DFT results

- monoclinic ScAlIn2O6 in Cm, #8: SCAN cell volume per atom 11.8 Å³/atom
- zabuyelite (Li2CO3) in C2/c, (001) surface, 11.2 Å film: DFT-PBEsol E_vac − E_VBM 6.11 eV
- trigonal ScAlN2 in P3m1, #156, neutral Sc vacancy, 36-atom cell: DFT (LDA) M_tot per cell 3 μ_B, largest atomic spin magnetic moment 0.457 μ_B
- monoclinic GaAl5 in C2/m, #12: DFT-PBE (remark: doubtful: it includes the strain energy of another functional's geometry) formation energy per atom 0.02 eV/atom